Crystal	Functional	Pd-C distance (centre to ligand) [Å]	Pd-P distance (centre to ligand) [Å]	Intrinsic atomic orbital charge on the central Pd [e]	Bader charge on the central Pd [e]
gaseous PdMe2(PMe3)2	PBE0-D3(BJ)	2.091	2.291	0.35	0.12